compound, symmetry, method, mean distance from Lu to its 4 nearest neighbours [Å]
BiLu3O3, #12, r2SCAN meta-GGA, 2.250